BaSn$_{2}$ (Pnma, orthorhombic) by optB88-vdW (remark: doubtful: it includes the strain energy of another functional's geometry) => E$_{f}$ -0.5 eV per atom
Si$_{2}$CGe (Fmm2, orthorhombic) by PBEsol => E$_{f}$ 0.4 eV per atom
Ba$_{3}$SrSSe$_{3}$ (Pmmm, orthorhombic) by PBEsol => E$_{f}$ -2.1 eV per atom
TaNb2Si2 (P4/mbm) by MS1 => E$_{f}$ -0.6 eV per atom
AlCl3 (R-3c) by LDA => E$_{f}$ -1.7 eV per atom; vs expt.: AlCl3 (hexagonal): formation enthalpy = -704.2 kJ/mol (298 K)
WVSe$_{2}$Te$_{2}$ (P3m1, trigonal) by LDA (remark: doubtful: it includes the strain energy of another functional's geometry) => E$_{f}$ -0.4 eV per atom
ZnInNO (Pmc2$_{1}$, orthorhombic) by HSE06 => E$_{f}$ -0.7 eV per atom
Mg$_{4}$La$_{2}$AlInO$_{2}$ (I4/mmm, tetragonal) by vdW-DF-C09 => E$_{f}$ -1.2 eV per atom